Simulation summary

Compound  System  Theory  Remark  in-plane strain ε∥ applied via the basal lattice parameter (> 0 for tension) [%]  in-plane film strain due to the mismatch in c (positive if tensile) [%]
rutile-type TiO2 with 2 substitutional Ga on the Ti sublattice and 1 vacancy on the O sublattice per 8-formula-unit cell  lowest-energy configuration found, (101) film coherently strained to RuO2, space group P1  DFT (LDA)  not checked against measurements; for one orientation of the dopants; the film keeps a shear from its dopants' order  -2.62  4.46
rutile-type TiO2 with 1 substitutional Mg on the Ti sublattice and 1 vacancy on the O sublattice per 8-formula-unit cell  lowest-energy configuration found, (101) film coherently strained to MoO2, space group P1  DFT (LDA)  not checked against measurements; for one orientation of the dopants; the film keeps a shear from its dopants' order  5.46  -6.57
rutile-type TiO2 with 2 substitutional Y on the Ti sublattice and 1 vacancy on the O sublattice per 8-formula-unit cell  lowest-energy configuration found, (101) film coherently strained to MoO2, space group P1  r2SCAN+rVV10  not checked against measurements; the film keeps a shear from its dopants' order  2.34  -11.35